Formula	Method	Remark	Result
amorphous Zr40Y25Sr23Hf12 oxynitride with 48% N	r2SCAN+rVV10	a learned potential made the glass	ρ 5.637 g/cm3; Young's modulus E 103 GPa; mean cation coordination number 5.65; average bond length 2.300 Å; formation energy per atom (E_form) -2.59 eV per atom
a-Si₀.₅₂La₀.₂₅Mg₀.₂₃O₁.₆₄₅	r2SCAN+rVV10	a learned potential made the glass	ρ 3.781 g/cm3; Young's modulus E 84.8 GPa; mean cation coordination number 4.98; average bond length 2.043 Å; formation energy per atom (E_form) -3.21 eV per atom
amorphous Si73Mg27 oxynitride with 55% N	r2SCAN+rVV10	a learned potential made the glass	ρ 2.873 g/cm3; Young's modulus E 161 GPa; mean cation coordination number 4.18; average bond length 1.824 Å; formation energy per atom (E_form) -1.89 eV per atom
amorphous Si47Al25Zn16La12 oxide	r2SCAN+rVV10	a learned potential made the glass	ρ 3.425 g/cm3; Young's modulus E 82.9 GPa; mean cation coordination number 4.44; average bond length 1.884 Å; formation energy per atom (E_form) -2.97 eV per atom
a-Si₀.₆₇Al₀.₃₃O₁.₈₃₅	r2SCAN+rVV10	a learned potential made the glass	ρ 2.305 g/cm3; Young's modulus E 81.2 GPa; mean cation coordination number 4.04; average bond length 1.667 Å; formation energy per atom (E_form) -3.00 eV per atom
a-Hf₀.₅₂La₀.₃₇Al₀.₁₁O₁.₇₆	r2SCAN+rVV10	a learned potential made the glass	ρ 7.519 g/cm3; Young's modulus E 112 GPa; mean cation coordination number 6.32; average bond length 2.245 Å; formation energy per atom (E_form) -3.71 eV per atom
a-Si₀.₇₁B₀.₂₉OxNy (N/(N+O) = 0.25)	r2SCAN+rVV10	a learned potential made the glass	ρ 2.304 g/cm3; Young's modulus E 85.4 GPa; mean cation coordination number 3.67; average bond length 1.599 Å; formation energy per atom (E_form) -2.30 eV per atom
amorphous Si64Mg36 oxynitride with 40% N	a learned potential	-	ρ 2.763 g/cm3; atom density 82.89 atoms/nm³; mean cation coordination number 4.265
a-Si₀.₇₆P₀.₂₄O₂.₁₂	r2SCAN+rVV10	a learned potential made the glass	ρ 2.350 g/cm3; Young's modulus E 65.1 GPa; mean cation coordination number 4.04; average bond length 1.603 Å; formation energy per atom (E_form) -2.78 eV per atom
a-Si₀.₈₉Ge₀.₁₁O₂	r2SCAN+rVV10	a learned potential made the glass	ρ 2.391 g/cm3; Young's modulus E 65.4 GPa; mean cation coordination number 4.00; average bond length 1.635 Å; formation energy per atom (E_form) -2.83 eV per atom
amorphous Hf74Y15Si11 oxide	r2SCAN+rVV10	a learned potential made the glass	ρ 8.081 g/cm3; Young's modulus E 136 GPa; mean cation coordination number 6.15; average bond length 2.107 Å; formation energy per atom (E_form) -3.66 eV per atom
a-Al₀.₅₄Hf₀.₄₆OxNy (N/(N+O) = 0.44)	r2SCAN+rVV10	a learned potential made the glass	ρ 6.842 g/cm3; Young's modulus E 175 GPa; mean cation coordination number 5.07; average bond length 2.005 Å; formation energy per atom (E_form) -2.54 eV per atom